Calculated properties

With HSE06, we obtain for a neutral Al interstitial in CdAl4P4Se [R3m] (40-atom cell, from the pure elements) a defect formation enthalpy ΔHf of 3.8 eV.
With r2SCAN, we obtain for the (100) facet of Ca2Ag [I4/mcm] (14.8 Å thick film) a mean NN distance of 3.105 Å, a vertical distance between the film's topmost and bottommost nuclei of 13.82 Å and a shortest interatomic distance of 3.028 Å.
Calculations on Cd substituting for Sn in AuAg2Sn [P4/mmm] (1 in 8) with r2SCAN yield a unit-cell parameter a of 4.144 Å, a lattice constant c of 4.368 Å, a mean distance between the dopant and its 12 nearest neighbours of 2.963 Å and a relative change in volume per atom of -0.741 %.
With vdW-DF3-opt2, we obtain for Ba3SrNi2H8 [Amm2] (remark: doubtful) a harmonic average of the effective mass of holes over crystal directions of 1.252 mₑ.
With HSE06, we obtain for Y3LuSc4In2N10 [C2] a computed band gap of 1.9 eV.
Calculations on B substituting for Zn (site 2 of 3) in CdZnSSe [Pmm2] (1 in 6) with r2SCAN yield an energy of substitution of 3.4 eV.
With PBEsol, we obtain for the (110) surface of Co2PtNi2Al5 [P4/mmm] (6.0 Å film) an average DOS within approximately ±0.2 eV of the Fermi level of 0.697 states/eV per atom.
With r2SCAN, we obtain for O replacing F (O_F) (1-fold site) in cesium tetrafluoroantimonate(III) [C2] (site fraction 1/16) an energy of substitution of 2.5 eV.
With HSE06, we obtain for the (110) surface of Cs2RbGaF6 [Fm-3m] (9.7 Å film) a surface energy γ of 0.3 J/m^2.
With r2SCAN, we obtain for the (11-20) surface of CaLaPd2As2 [P-3m1] (8.6 Å film) a surface energy γ of 1.2 J/m^2.
Calculations on Ga2Al2PSb2As [Pmm2] with GAM yield a ΔHf of 0.1 eV atom⁻¹.
Calculations on Ag5PO4Te [P4/nmm] with PBEsol yield a computed widest DOS gap near the Fermi level EF of 0.276 eV and a computed energy separation between the highest filled and lowest empty states of 0.276 eV.